Simulation summary

Q: What does r2SCAN+rVV10 give for F-43m ZnTe(110) on Cmcm InI(010)?
A: The interface separation energy is 0.22 J m-2, the smallest cross-interface atomic separation is 2.74 Å and the interface dipole is 0.35 eV.